First-principles data

Compound & Case & Theory & Average interatomic distance in the bonds that stretch [Å] & Interatomic force constant along the bond axis, from the Cartesian Hessian [eV/Å²] \\
\hline
Q³ α-cristobalite SiO$_2$(101) surface (4.9 SiOH nm⁻²) & band of the symmetric C-H stretch of CH3 bonded to Si (3 modes per cell) at the reacting site before the step O-SiMe3* + WF6 → O-WF5* + SiMe3F (earlier: SiMe3(NMe2) binds at O-H and loses NMe2 as HNMe2), slab model with a cell area of 1.6 nm² & r²SCAN+rVV10 & 1.095 & 30.0 \\